Computed values

rev-vdW-DF2 predicts that the reaction W(CH3)2* + H* → W(CH3)* + CH4* on W(110) has a r(W···C) of the scissile bond in the transition structure of 3.11 Å, a TS C···H distance (bond formation) of 1.50 Å, a ν_imag of the transition state (magnitude, slab frozen) of 1013 1/cm, a net atomic Bader charges summed over the adsorbate in the transition state of -0.38 e and a ZPVE correction to the forward barrier height of 0.00 eV.